r2SCANh run on FePO₄ [Cc, monoclinic] finished: r²SCANh bandgap E_g = 3.94 eV, minimum direct gap minus fundamental gap from r2SCANh = 0.02 eV
r2SCANh run on Ca2Pb [Fm-3m] finished: r²SCANh bandgap E_g = 1.26 eV [experiment: Ca2Pb (phase not stated): band gap 0.46 eV (298 K, from conductivity slope or optical absorption edge, not stated which)]
r2SCANh run on MnScTiO₄ [C2/c, monoclinic] finished: r²SCANh bandgap E_g = 1.32 eV, minimum direct gap minus fundamental gap from r2SCANh = 0.21 eV
r2SCANh run on MnTiBr₅ [C2/m, monoclinic] finished: r²SCANh bandgap E_g = 2.14 eV, minimum direct gap minus fundamental gap from r2SCANh = 0.06 eV
r2SCANh run on BaCrCl₄ [I4/mcm, tetragonal] finished: r²SCANh bandgap E_g = 3.30 eV, minimum direct gap minus fundamental gap from r2SCANh = 0.09 eV
r2SCANh run on K₂MnCl₅ [Pnma, orthorhombic] finished: r²SCANh bandgap E_g = 1.83 eV, minimum direct gap minus fundamental gap from r2SCANh = 0.00 eV
r2SCANh run on CuFeO(PO₄) [C2/c, monoclinic] finished: r²SCANh bandgap E_g = 2.69 eV, minimum direct gap minus fundamental gap from r2SCANh = 0.00 eV
r2SCANh run on CrS [P4₂/mmc, tetragonal] finished: r²SCANh bandgap E_g = 2.43 eV, minimum direct gap minus fundamental gap from r2SCANh = 0.11 eV